crystal	space group	functional	formation energy from the elements [eV per atom]
Ga2GeS5	C2	r2SCAN	-0.62